Computed values

| formula | symmetry | case | functional | remark | result |
|---|---|---|---|---|---|
| wurtzite GaN containing 4.17 at.% boron relative to total cations | - | (0001) growth plane, 0% biaxial strain, one quasi-random Ga<sub>46</sub>B<sub>2</sub>N<sub>48</sub> simulation cell, free of domain walls | PBEsol | not checked against measurements | elastic stiffness constant C<sub>11</sub> 353 GPa; elastic stiffness constant C<sub>12</sub> 130 GPa; elastic stiffness constant C<sub>13</sub> 95 GPa; elastic stiffness constant C<sub>33</sub> 392 GPa; elastic stiffness constant C<sub>44</sub> 95 GPa |
| amorphous In-Zn mixed oxide with a molar In-to-Zn ratio of 1:3 | - | Zn atom (bonded to 4 O at 1.97 to 2.08 Å), no defects, quench #2 | LAK on r²SCAN geometries | such values missed their lab check; a learned potential made the glass | nuclear quadrupole coupling constant C_Q of ⁶⁷Zn 14.0 MHz |
| α-quartz SiO2 | P3221 | interstitial Cu, charge +1, atom: O with 2 Si at 1.66 to 1.67 Å and 1 Cu at 1.91 Å, 1.9 Å from the defect | r²SCAN ΔSCF | such values missed their lab check | ΔE<sub>B</sub>(O 1s) relative to the perfect crystal 1.83 eV; initial-state term of ΔE<sub>B</sub>(O 1s) (defective minus perfect crystal) 2.14 eV; final-state contribution to the O 1s core-level shift relative to the perfect crystal -0.31 eV |
| the gas-phase dissociation Rh(hfac)(CO)2⁺ → Rh(CO)2 + hfac⁺ (rearranged) | - | hfac: hexafluoroacetylacetonato | ωB97M-V//ωB97X-D3(BJ) | not checked against measurements | D(0 K) 5.67 eV |
| amorphous InGaZnO<sub>4</sub> quenched at 270 K/ps | - | O atom (bonded to 1 In and 2 Ga at 1.87 to 2.20 Å), no defects, quench #2 | LAK on r²SCAN geometries | such values missed their lab check; a learned potential made the glass | ¹⁷O quadrupolar coupling constant C_Q 5.14 MHz |
| gas-phase dissociative ionization e⁻ + ZnH(OMe) → ZnH⁺ + OCH3 + 2 e⁻ | - | - | B2GP-PLYP-D3(BJ)//ωB97X-D3(BJ) | not checked against measurements | thermochemical reaction threshold ΔE(0 K) 11.60 eV |
| isolated neutral O–Ti atom pair | - | pair energy minus the sum of the isolated-atom energies, lowest state found | scalar-relativistic Hartree-Fock | not checked against measurements | energy relative to the separated atoms at R = 0.4 Å 793.2 eV; energy relative to the separated atoms at R = 0.45 Å 587.4 eV; energy relative to the separated atoms at R = 0.5 Å 432.9 eV; energy relative to the separated atoms at R = 0.6 Å 231.1 eV; energy relative to the separated atoms at R = 0.7 Å 125.3 eV; energy relative to the separated atoms at R = 0.8 Å 68.93 eV |
| hydroxylated monoclinic HfO<sub>2</sub>(001), with 7.6 bridging OH per nm², after replacing 1.9 OH per nm² by Cl | - | 1.05 nm^2 surface supercell | r²SCAN+rVV10 | - | avg. Bader partial charge, added Cl on 1 Hf -0.71 e; average Cl-Hf distance for added Cl with 1 bonded Hf neighbors 2.504 Å |
| amorphous Al2O3 with 7.2 OH per nm² | - | reaction PhCOOH → C7H5O2* + H* (by O-H scission; PhCOOH = benzoic acid), 1.11 nm² cell | HSE06-D3(BJ)//r²SCAN+rVV10 | r2SCAN+rVV10 missed its lab check on barriers; one patch of a glass that a learned potential made; other bonds change too; the slab has a lower form | saddle-point energy relative to the isolated reactants -1.29 eV |
| C | Fd-3m, no. 227 | relaxed [111] tensile loading at a fixed hydrostatic pressure of 8 GPa, with the pressurized crystal as the stress and strain reference | r²SCAN | - | lateral strain ε<sub>lat</sub> normal to the plane containing the load axis and [1-10] at 1% longitudinal tensile strain -0.1 %; lateral strain ε<sub>lat</sub> normal to the plane containing the load axis and [1-10] at 2.5% longitudinal tensile strain -0.1 %; lateral strain ε<sub>lat</sub> normal to the plane containing the load axis and [1-10] at 5% longitudinal tensile strain -0.2 %; lateral strain ε<sub>lat</sub> normal to the plane containing the load axis and [1-10] at 7.5% longitudinal tensile strain -0.3 %; lateral strain ε<sub>lat</sub> normal to the plane containing the load axis and [1-10] at 10% longitudinal tensile strain -0.4 %; lateral strain ε<sub>lat</sub> normal to the plane containing the load axis and [1-10] at 12.5% longitudinal tensile strain -0.5 % |
| Si(110) slab with H atoms on the remaining surface sites | - | gain peak (mostly the Si-H stretch of SiH bonded to three Si) in the infrared difference spectrum (after less before, reacting groups only, field normal to the surface, 20 cm-1 line width) of the step SiHCl3(g) → SiCl3* + H* (at two bonded surface atoms (bare Si and bare Si)), supercell cross-section 1.3 nm² | r²SCAN+rVV10 | not checked against measurements; this method's intensities are noisy on Si and Ge, and weak ones by twofold or more; the product may have lower forms | IR band strength gained per cell, quoted for a single line with the same peak height 11 km/mol |
| bare RuAl(110) | - | surface Ru atom (bonded to H, 6 Al and 4 Ru, and to S of the adsorbate; 0.2 Å above the adsorbate-free surface's top heavy atom) beside reacted BuSH (split into C4H9S (on Ru) and H (on Ru)), coverage 1.00 per nm² | PBEsol ΔSCF on r²SCAN+rVV10 geometries | its lab check passed, but had no case like this; other products may be lower | ΔE<sub>B</sub>(Ru 3d5/2) relative to the substrate line 0.39 eV |
| V_N near the Al<sub>2</sub>O<sub>3</sub>/GaN(0001) interface | - | 4.1 Å into the GaN from interface 1, the Ga face, (0001), of GaN against Al2O3, total charge +2, reaction: H in the N vacancy → the vacancy + H on a nearby anion | HISS | one path at one site in one model; the products have a lower arrangement; not checked against measurements | reverse activation energy 1.13 eV; reaction energy, ΔE 1.47 eV |
| wurtzite BeO | P6<sub>3</sub>mc, no. 186 | Ge substituting for Be (GeBe), net charge +2 per defect, number density 1 x 10^20/cm^3, scattering by free charge carriers excluded | HSE06 (partly with r²SCAN force constants) + T-matrix and Boltzmann transport | the same calculation in r2SCAN missed its lab check on dopants that give free carriers; the defect's scattering is probably a little low | 300 K lattice thermal conductivity k<sub>⊥c</sub> 158 W/m·K; phonon thermal conductivity parallel to the c-axis at T = 300 K 156 W/m·K |
| lone copper adatom at an A step on Cu(111) whose edge has aluminum in every second site | - | - | PBEsol | the added element's arrangement is assumed | E(step foot) − E(terrace) -0.771 eV |
| surface reaction CF<sub>3</sub>_ads → CF<sub>2</sub>_ads + F_ads on single-crystal Ir(211) | - | - | r²SCAN+rVV10//rev-vdW-DF2 | not checked against measurements | ΔE<sub>r</sub> (each adsorbed species calculated separately) -0.83 eV |
| β-Si<sub>3</sub>N<sub>4</sub>(10-10) with surface group densities of 4.5 nm⁻² for NH<sub>2</sub> and 4.5 nm⁻² for NH | - | etch step (*N)3Si(NH2) + HF(g) → (*N)2SiF(NH2) + *NH (HF breaking the Si-N back bond, with a neighbouring group of the surface as the proton's relay), supercell cross-section 1.32 nm² | transition-state theory on r²SCAN+rVV10 | this method missed its lab check on barriers | log10(r/s⁻¹) for barrier crossing per vacant site from the gas at 1 Torr and 250 °C -6.9; log10(r/s⁻¹) for barrier crossing per vacant site from the gas at 1 Torr and 600 °C -3.0; log10 k (k in s⁻¹, reaction from the adsorbed state, 25 °C) -19.2; log10 k (k in s⁻¹, reaction from the adsorbed state, 250 °C) -5.4; log10 k (k in s⁻¹, reaction from the adsorbed state, 600 °C) 1.9 |
| amorphous HfO<sub>2</sub> film on amorphous InGa<sub>3</sub>Zn<sub>2</sub>O<sub>8</sub> | - | Zn atom (bonded to 4 O at 1.90 to 2.02 Å; 6.2 Å into the amorphous InGa3Zn2O8 from the interface) in a stack | HSE06 ΔSCF | atoms' shifts narrowly missed their lab check; one small model of the interface | Zn 2p binding energy shift relative to the average inside the amorphous InGa<sub>3</sub>Zn<sub>2</sub>O<sub>8</sub> -0.45 eV |
| second transition state in the aqueous cleavage of the Sn-O bond of Sn(OH)3-OGa(OH)2(H2O) (a cluster model of an oxide of In, Ga, Zn or Sn, such as IGZO or ITO) by HCl | - | 3 further explicit waters, etchant at 1 mol/L, its parts already together, a path on which the metal first binds the new group; at this point: 2 H transfers | B3LYP-D4/C-PCM | - | distance between the central Sn and the leaving O 2.086 Å; imaginary frequency magnitude 768 cm-1 |
| surface reaction CH<sub>3</sub>CH(CH<sub>2</sub>)NC(CH<sub>3</sub>)O(ads) + O(ads) → CH<sub>3</sub>CH(CH)NC(CH<sub>3</sub>)O(ads) + OH(ads) on Co(0001) | - | - | rev-vdW-DF2 | - | C-H bond length in the transition state (breaking bond) 1.49 Å; TS H···O distance (bond formation) 1.25 Å; TS imaginary mode frequency with a frozen slab (absolute value) 1558 cm-1; net Bader charge on the adsorbate in the activated complex -1.63 e; ZPE correction to the forward barrier -0.14 eV |
| amorphous In-Zn mixed oxide with a molar In-to-Zn ratio of 1:1 | - | Zn atom (bonded to 4 O at 1.99 to 2.05 Å), no defects, quench #3 | r²SCAN | such values missed their lab check; a learned potential made the glass; the sign means little, as η is near 1 | nuclear quadrupole coupling constant C_Q of ⁶⁷Zn 21.0 MHz; quadrupolar asymmetry 0.93 |
| gas-phase reaction TiCpCl3 → TiCpCl2 + Cl | - | - | RPBE//PBE0-D3(BJ) | not checked against measurements | reaction enthalpy at 298 K 345.2 kJ/mol |
| bare Ta(110) surface | - | ordered monolayer of the thiol C8H18S (R-SH → RS* + ½ H2, R = octyl) | rev-vdW-DF2 | not checked against measurements; a small difference, which magnifies errors | reaction energy per additional molecule as coverage goes from 3.72 to 4.35 nm⁻² (negative if favourable) -3.2 eV; reaction energy per additional molecule as coverage goes from 4.35 to 5.21 nm⁻² (negative if favourable) -2.3 eV |
| electron-impact polar dissociation of In(PH<sub>3</sub>) gas to In⁻ + PH<sub>3</sub>⁺ | - | - | B2GP-PLYP-D3(BJ)//ωB97X-D3(BJ) | not checked against measurements; an atom's spin-orbit lowering may be too small | thermochemical reaction threshold ΔE(0 K) 9.59 eV |